Computed values

According to r²SCAN, against HSE06's band edges, an O interstitial in orthorhombic Y3AlO6 [Cmc2_1, no. 36] has a position of the defect's donor level below E_CBM of 5.61 eV, an energy of the defect's acceptor level (E_VBM = 0) of 2.45 eV and a deepest defect level measured from the nearest band edge of 2.45 eV. According to r²SCAN+rVV10, against HSE06's band edges, a substitutional Fe impurity at the Cu site in monoclinic Cu2Ga2Te3S [C2, no. 5] has a position of the defect's donor level below E_CBM of 0.89 eV, a deepest defect level measured from the nearest band edge of 0.59 eV, a peak emission energy E_em of the defect of 0.77 eV and a classical capture barrier of 1.16 eV. According to r²SCAN, against HSE06's band edges, a substitutional Mn impurity at the Ga site in cubic lanthanum gallium garnet (La3Ga5O12) [Ia-3d, no. 230] has a position of the defect's donor level below E_CBM of 2.07 eV, an energy of the defect's acceptor level (E_VBM = 0) of 3.40 eV and a deepest defect level measured from the nearest band edge of 2.07 eV. According to r²SCAN+rVV10, against HSE06's band edges, interstitial Se in Bi3SbTe6 [P21/m] has a position of the defect's donor level below E_CBM of 0.73 eV and a deepest defect level measured from the nearest band edge of 0.22 eV. According to r²SCAN, against HSE06's band edges, a substitutional Be impurity at the B site in beta-silicon triboride has a position of the defect's donor level below E_CBM of 1.52 eV, an energy of the defect's acceptor level (E_VBM = 0) of 1.52 eV and a deepest defect level measured from the nearest band edge of 0.66 eV. According to r²SCAN, against HSE06's band edges, P at an interstitial site in sphalerite-type cadmium selenide has a position of the defect's donor level below E_CBM of 0.36 eV, an energy of the defect's acceptor level (E_VBM = 0) of 1.39 eV and a deepest defect level measured from the nearest band edge of 0.44 eV. According to r²SCAN, against HSE06's band edges, Cu at an interstitial site in orthorhombic zirconium titanate (ZrTiO4) [P2_12_12, no. 18] has a position of the defect's donor level below E_CBM of 0.44 eV and a deepest defect level measured from the nearest band edge of 1.93 eV. At the r²SCAN, against HSE06's band edges level, a substitutional N impurity at the O site in cubic STO shows a position of the defect's donor level below E_CBM of 1.92 eV, a N defect level depth (deepest level) of 1.42 eV and an energy of the defect's acceptor level (E_VBM = 0) of 1.42 eV.